Calculated properties

An O atom (bonded to 2 O, and to Al of the surface) of intact adsorbed O3 on Al(111) (clean surface) (θ = 0.91 nm⁻²) was studied in r2SCAN+rVV10 (remark: at best metastable, as a reacted form is lower), where its d_min(O–O) equals 1.46 angstrom, its longest O–O bond length equals 1.47 angstrom, its d(O–Al_surf) equals 2.04 angstrom and its vertical distance above the highest heavy atom of the adsorbate-free surface equals 1.8 angstrom. An O atom (in H3O3Si; bonded to 2 O) of the adsorbed product of the step O-SiH3* + O3 → O-SiH2(OOOH)* (earlier: SiH3(NiPr2) binds at O-H and loses NiPr2 as HNiPr2) on silanol-terminated SiO2 (α-cristobalite, (101) face) with 4.9 single ≡Si–OH sites per nm² (θ = 0.61 nm⁻²) was studied in r2SCAN+rVV10 (remark: the product may have lower forms), where its d_min(O–O) equals 1.42 angstrom, its longest O–O bond length equals 1.47 angstrom and its vertical distance above the highest heavy atom of the adsorbate-free surface equals 2.4 angstrom.